Calculated properties

According to HSE06, a Ru_In center in bixbyite indium(III) oxide (Ia-3) (lowest-energy configuration for each charge state) (remark: not checked against measurements) has a (+1/0) thermodynamic transition level above the valence band edge of 2.47 eV, a pressure dependence of the (+1/0) level above EV, d(ET − EV)/dP of 3 meV/GPa and a pressure coefficient of EC − ε(+1/0) of 34 meV/GPa.
According to r2SCAN, Sb on Si's site next to interstitial Cl in diamond cubic Si (Fd-3m) (net spin 1 μB at charge +1 and 0 μB at charge 0, in a metastable form at charge +1) (remark: it has rearranged away from the named sites; one charge is never the lowest (negative U); the pair isn't bound at some charges; this method missed its lab check) has a (+1/0) thermodynamic transition level above the valence band edge of 0.22 eV and a (+1/0) thermodynamic transition level below the conduction band edge of 0.55 eV.
According to r2SCAN with HSE06 band edges, a Pt_Zr center in ZrO2 (zirconium dioxide) (Pca2_1) (remark: spin-orbit coupling matters here, and is left out; less sure for a partly filled d or f shell; a charge may not be stable; the host's gap may be too narrow) has a (0/−1) thermodynamic transition level above the valence band edge of 2.85 eV, a (0/−1) thermodynamic transition level below the conduction band edge of 2.65 eV, a (−1/−2) thermodynamic transition level above the valence band edge of 3.04 eV and a (−1/−2) thermodynamic transition level below the conduction band edge of 2.45 eV.
According to HSE06, a Si_i center in zinc blende aluminum phosphide (remark: a lower state may be missing; a charge may not be stable; this method missed its lab check) has a (+2/+1) thermodynamic transition level above the valence band edge of 1.40 eV, a (+2/+1) thermodynamic transition level below the conduction band edge of 0.89 eV, a (+1/0) thermodynamic transition level above the valence band edge of 1.54 eV and a (+1/0) thermodynamic transition level below the conduction band edge of 0.74 eV.
At the DD-r2SCAN level, a Va_O-Si_Hf pair in polar orthorhombic hafnia (Pca2_1) (lowest-energy configuration for each charge state) (remark: its two charges lie on unlike sites or axes; not checked against measurements) shows a (+1/0) thermodynamic transition level above the valence band edge of 4.87 eV, a pressure dependence of the (+1/0) level above EV, d(ET − EV)/dP of 65 meV/GPa and a pressure coefficient of EC − ε(+1/0) of -54 meV/GPa.
According to r2SCAN with HSE06 band edges, an As_O center in macedonite (PTO) (Wyckoff 1b site, 1-fold coordinated by Ti, mean neighbour distance 1.76 Å) (remark: a charge may not be stable; the host's gap is unsure; this method missed its lab check) has a (+1/0) thermodynamic transition level above the valence band edge of 1.49 eV, a (+1/0) thermodynamic transition level below the conduction band edge of 1.56 eV, a (0/−1) thermodynamic transition level above the valence band edge of 1.50 eV and a (0/−1) thermodynamic transition level below the conduction band edge of 1.56 eV.
According to DD-RSH-CAM, a Sr_Si center in 4H-silicon carbide (P6_3mc) (substitutional site 2a, coordination number 4 with C ligands, mean bond length at the site 1.88 Å) has a (−1/−2) thermodynamic transition level above the valence band edge of 1.95 eV and a (−1/−2) thermodynamic transition level below the conduction band edge of 1.39 eV.
At the G0W0 from r2SCAN + r2SCAN relaxation energies level, a H_N center in c-boron nitride (remark: the host's gap may be too narrow; not converged with the cell's size; not checked against measurements) shows a (+2/+1) thermodynamic transition level above the valence band edge of 3.64 eV, a (+1/0) thermodynamic transition level above the valence band edge of 3.74 eV and a (0/−2) thermodynamic transition level above the valence band edge of 4.37 eV.
At the HSE06 level, a Cl_i center in tetragonal perovskite BTO (remark: the perfect host is probably unstable at 0 K; a lower state may be missing; the guest may have taken a host atom's site; the host's gap is unsure; this method missed its lab check) shows a (+1/−1) thermodynamic transition level above the valence band edge of 2.39 eV and a (+1/−1) thermodynamic transition level below the conduction band edge of 0.97 eV.
At the HSE06 level, a Cd_Si center in beta-silicon nitride (lowest-energy configuration for each charge state) (remark: the spin is unsure; not checked against measurements) shows a (0/−1) thermodynamic transition level above the valence band edge of 0.71 eV, a pressure dependence of the (0/-1) level above EV, d(ET − EV)/dP of 0 meV/GPa and a pressure coefficient of EC − ε(0/-1) of 14 meV/GPa.
At the HSE06 level, Li on Mg's site in MgO (Fm-3m) (remark: the host's gap may be too narrow; not checked against measurements) shows a (0/−1) thermodynamic transition level above the valence band edge of 0.38 eV and a (0/−1) thermodynamic transition level below the conduction band edge of 6.15 eV. In the lab, MgO (Fm-3m) shows a defect level above the valence band of 0.69 eV (single crystal, for Li, acceptor, Li on Mg site, thermal activation energy, thermally stimulated depolarisation).
According to r2SCAN with HSE06 band edges + a polaron self-interaction correction, an Y_Ta center in ferroelectric lithium tantalate (remark: less sure for a partly filled d or f shell; the host's gap is unsure; the carriers probably lie mostly on the host's atoms) has a (+2/−1) thermodynamic transition level above the valence band edge of 1.15 eV, a (+2/−1) thermodynamic transition level below the conduction band edge of 4.29 eV, a (−1/−2) thermodynamic transition level above the valence band edge of 1.35 eV and a (−1/−2) thermodynamic transition level below the conduction band edge of 4.08 eV.
At the DD-RSH-CAM level, interstitial Al in 2H-MoS2 (P63/mmc) (remark: a charge may not be stable; a lower state may be missing; this method missed its lab check) shows a (+3/+2) thermodynamic transition level above the valence band edge of 0.08 eV and a (+3/+2) thermodynamic transition level below the conduction band edge of 1.38 eV.
At the rev-vdW-DF2 level, interstitial Mo inside the layer in free-standing monolayer 2H-MoTe2 (remark: such values missed their lab check) shows a (0/−1) thermodynamic transition level above the valence band edge of 1.12 eV, a (0/−1) thermodynamic transition level below the conduction band edge of -0.01 eV, a (0/-1) charge transition level relative to the vacuum level of -3.96 eV, a (−1/−2) thermodynamic transition level above the valence band edge of 1.71 eV, a (−1/−2) thermodynamic transition level below the conduction band edge of -0.60 eV and a (-1/-2) charge transition level relative to the vacuum level of -3.37 eV.
At the dielectric-dependent range-separated hybrid r2SCAN level, W-substitutional Ti in freestanding ML 2H-WS2 (remark: such values missed their lab check) shows a (0/−1) thermodynamic transition level above the valence band edge of 1.17 eV, a (0/−1) thermodynamic transition level below the conduction band edge of 1.76 eV, a (0/-1) charge transition level relative to the vacuum level of -5.27 eV, a (−1/−2) thermodynamic transition level above the valence band edge of 2.24 eV, a (−1/−2) thermodynamic transition level below the conduction band edge of 0.69 eV and a (-1/-2) charge transition level relative to the vacuum level of -4.19 eV.
At the DD-RSH-CAM level, a W_Zr center in ordered Hf0.5Zr0.5O2 (P2_1) (atomically ordered alloy) (remark: spin-orbit coupling matters here, and is left out; less sure for a partly filled d or f shell; the carriers may be the host's own; a charge may not be stable) shows a (−3/−4) thermodynamic transition level above the valence band edge of 6.22 eV and a (−3/−4) thermodynamic transition level below the conduction band edge of 0.52 eV.
At the HSE06 level, a Li_Ga center in wurtzite gallium nitride (lowest-energy configuration for each charge state) (remark: not checked against measurements) shows a (0/−1) thermodynamic transition level above the valence band edge of 0.63 eV, a pressure dependence of the (0/-1) level above EV, d(ET − EV)/dP of -7 meV/GPa and a pressure coefficient of EC − ε(0/-1) of 45 meV/GPa. Experiment gives GaN (wurtzite, P63mc) a defect level above the valence band of 0.75 eV (for Li, acceptor, Ga site).
At the DD-RSH-CAM level, As on Se's site in wurtzite CdSe (P63mc) (remark: spin-orbit coupling matters here, and is left out; a charge may not be stable; an unsure finite-size correction; this method missed its lab check) shows a (+5/+3) thermodynamic transition level above the valence band edge of 0.11 eV and a (+5/+3) thermodynamic transition level below the conduction band edge of 1.99 eV.
According to rev-vdW-DF2, W-for-Hf substitution in a freestanding 1T-phase HfSe2 monolayer (remark: such values missed their lab check) has a (0/−1) thermodynamic transition level above the valence band edge of 0.29 eV, a (0/−1) thermodynamic transition level below the conduction band edge of 0.28 eV and a (0/-1) charge transition level relative to the vacuum level of -5.41 eV.
According to r2SCAN, a H_i center in bixbyite yttria (lowest-energy configuration for each charge state) (remark: not checked against measurements) has a (+1/−1) thermodynamic transition level above the valence band edge of 2.66 eV, a pressure dependence of the (+1/-1) level above EV, d(ET − EV)/dP of 3 meV/GPa and a pressure coefficient of EC − ε(+1/-1) of 24 meV/GPa.
At the HSE06 level, a Na_As center in As2Se3 (arsenic selenide) (C2/m) (Wyckoff letter i, multiplicity 4, bonded to 3 Se, mean bond length 2.47 Å) (remark: this method missed its lab check) shows a (0/−2) thermodynamic transition level above the valence band edge of 0.38 eV and a (0/−2) thermodynamic transition level below the conduction band edge of 0.64 eV.
At the r2SCAN with HSE06 band edges + a polaron self-interaction correction level, a Ba_Ga center in ZnInGaO4 (indium gallium zinc oxide) (R3m) (remark: the host's gap may be too narrow; this method missed its lab check) shows a (0/−1) thermodynamic transition level above the valence band edge of 1.32 eV and a (0/−1) thermodynamic transition level below the conduction band edge of 1.71 eV.
At the HSE06 level, a Cr_La center in A-lanthana (remark: less sure for a partly filled d or f shell; r2SCAN misplaces the host's 4f levels; the host's gap may be too narrow; this method missed its lab check) shows a (+3/+2) thermodynamic transition level above the valence band edge of 0.97 eV, a (+3/+2) thermodynamic transition level below the conduction band edge of 4.31 eV, a (+2/+1) thermodynamic transition level above the valence band edge of 1.31 eV, a (+2/+1) thermodynamic transition level below the conduction band edge of 3.96 eV, a (−1/−3) thermodynamic transition level above the valence band edge of 4.75 eV and a (−1/−3) thermodynamic transition level below the conduction band edge of 0.52 eV.
At the r2SCAN with HSE06 band edges level, a Mo_i center in wurtzite beryllium oxide (remark: a lower state may be missing; less sure for a partly filled d or f shell; an unsure finite-size correction; the host's gap may be too narrow; the guest may have taken a host atom's site) shows a (+4/+3) thermodynamic transition level above the valence band edge of 1.66 eV and a (+4/+3) thermodynamic transition level below the conduction band edge of 7.90 eV.